Calculated properties

## HfSn<sub>3</sub>Se<sub>6</sub>S<sub>2</sub>, ultrathin sheet
DFT (LDA) results
electron affinity: 6.05 eV

## BiSb<sub>5</sub>Te<sub>9</sub>, ultrathin sheet, uniaxial strain ε<sub>xx</sub> = +2%, x ∥ shortest lattice vector
DFT-PBE results
electron affinity: 4.54 eV

## Sb<sub>2</sub>SeTe<sub>2</sub>, ultrathin sheet, biaxially strained in plane by +0.5%
DFT-PBEsol results
electron affinity: 4.43 eV

## AgInI2, sheet, -0.8% uniaxial strain along a shortest lattice vector
DFT-PBE results
electron affinity: 3.44 eV

## Sb<sub>2</sub>Se<sub>2</sub>Te, ultrathin sheet, biaxially strained in plane by +3%
HSE06@PBE results
electron affinity: 4.89 eV

## tin(IV) sulfide, ultrathin sheet
DFT (LDA) results
electron affinity: 5.40 eV

## In2Te3, sheet
PBEsol+D3 results
electron affinity: 4.30 eV

## WTeSe, ultrathin sheet
DFT (r2SCAN) results
remark: doubtful
electron affinity: 4.80 eV

## HfSnMoS<sub>6</sub>, ultrathin sheet
DFT (r2SCAN) results
electron affinity: 5.57 eV

## indium monosulfide, ultrathin sheet
DFT (r2SCAN) results
electron affinity: 4.30 eV

## WMoS4, sheet
HSE06@PBE results
electron affinity: 3.59 eV

## SnPbSeTe, sheet
HSE06@PBE results
remark: doubtful
electron affinity: 3.10 eV